Simulation summary

Q: What does r²SCAN give for the (010) surface of PbGe2F6 (C2/m) (13.9 Å film)?
A: The theoretical band gap is 3.9 eV.

Q: What does optB88-vdW give for the (110) face of CuNb2Ti (P4mm) (6.9 Å thick film) (remark: doubtful: it includes the strain energy of another functional's geometry)?
A: The surface energy is 2.2 J/m².

Task: estimate the r²SCAN+rVV10 result for Co substituting for Zn in Zn3N2 (Ia-3) (1 in 24).
Answer: net spin moment of the cell 3.074 μB and largest spin moment on one atom 2.341 μB

Task: estimate the HSE06 result for Pb6Te3Se2S (Pmm2).
Answer: mean distance from S to its 6 nearest neighbours 3.091 Å

Task: estimate the PBEsol result for gallium on the silicon site (site 2 of 2) in SiO2 (Cc) (1 of 16 replaced).
Answer: net spin moment of the cell 1 μB and largest spin moment on one atom 0.148 μB

Task: estimate the PBEsol+D3(BJ) result for LaNaCs2Br4Cl2 (I4/mmm) (remark: doubtful).
Answer: hole mass (harmonic mean over directions) 1.341 m_e

Task: estimate the r²SCAN result for the neutral carbon vacancy in Mo2C (Pnnm) (cell size N_atoms = 24) (remark: doubtful: the average over energy may be far from the value at the Fermi level itself, and can even change the other way).
Answer: density of states within about 0.4 eV of the Fermi level 0.564 states/eV per atom

Task: estimate the PBEsol result for the (10-10) face of NiZrGe (P63mc) (10.6 Å thick film).
Answer: work function 4.8 eV